Task: estimate the DFT-r2SCAN result for Mg1 Pt2 Y1 in P4/mmm, no. 123 (remark: doubtful: it relaxed to a cell whose proportions differ from the given one's by over 8%).
Answer: lowest optical phonon at the zone centre (negative if imaginary) 81.65 cm⁻¹

Task: estimate the PET-OMat-S (machine-learned potential) result for the (100) As1 Ni5 Zn2 surface in I4/mmm, no. 139 (9.0 Å thick film).
Answer: surface energy 1.60 J/m²